Calculated properties

LiSbSe2 (No. 15) | r2SCAN+rVV10 | density 5.06 g/cm³ | energy above competing phases -3 meV/atom | cohesive energy 3.17 eV/atom | states at Fermi level 0.02 per eV per atom
InPt2Zr2Sb (No. 115) | r²SCAN | hole mass in the heaviest direction 1.00 mₑ | density-of-states mass of the holes 0.51 mₑ | holes' distance to the next band at their edge 1.07 eV | holes' least distance to the next band, among the states near their edge 0.97 eV | contrast between the electrons' and the holes' directions 13.9 | mean mass of the heavier carrier 1.03 mₑ